DFT results

According to RPBE, the (010) surface of Ge3SSeTe in Cm (8.0 Å film) has a conduction band minimum below the vacuum level of 3.89 eV.
According to DFT (PBE), a two-dimensional crystal of trigonal ZrSSe in P-3m1 (N = 2 layers) has a conduction band minimum below the vacuum level of 5.74 eV.
At the r²SCAN+D4 level, a two-dimensional crystal of tetragonal lithium hydroxide in P4/nmm (N = 3 layers) shows a conduction band minimum below the vacuum level of 0.59 eV.
According to DFT (PBE), a two-dimensional crystal of Pt4Se3S3Te2 (remark: doubtful) has a conduction band minimum below the vacuum level of 4.50 eV.
At the PBE0@PBE level, a (010)-oriented monoclinic Al4P3As surface in Cm (film 5.9 angstroms in thickness) (remark: doubtful: the step to a band edge, which was taken from another method's bands, may not hold here) shows a conduction band minimum below the vacuum level of 4.67 eV.
At the HSE06@PBE level, the (100) surface of LaBiAl2O6 in I-42m (10.7 Å film) shows a conduction band minimum below the vacuum level of 3.17 eV.
At the DFT (PBEsol) level, a (001)-oriented monoclinic hafnium titanate surface in P2/c (film 7.7 angstroms in thickness) shows a conduction band minimum below the vacuum level of 3.97 eV.
According to PBE+D3(BJ), a two-dimensional crystal of monoclinic ZrSn2S6 in C2/m (N = 2 layers) has a conduction band minimum below the vacuum level of 5.66 eV.
According to r²SCAN0, a two-dimensional crystal of orthorhombic antimony(III) selenide in Pnma (N = 2 layers) has a conduction band minimum below the vacuum level of 3.79 eV. As measured, Sb2Se3 (Pnma) has an electron affinity of 4.15 eV.
According to DFT (PBEsol), a (001)-oriented monoclinic CaMgO4 surface in P2_1/c (film 7.8 angstroms in thickness) has a conduction band minimum below the vacuum level of 1.57 eV.
According to DFT (PBEsol), a (010)-oriented monoclinic Ga4PAs3 surface in Cm (film 8.0 angstroms in thickness) has a conduction band minimum below the vacuum level of 4.10 eV.
According to DFT (PBE), a (110)-oriented tetragonal sodium tetrasulfide surface in I-42d (film 3.4 angstroms in thickness) has a conduction band minimum below the vacuum level of 2.94 eV.